Crystal  Space group  Theory  Bulk modulus B [GPa]
tetragonal Ni₂SiAl  P4/mmm  MACE-MPA-0 (machine-learned potential)  181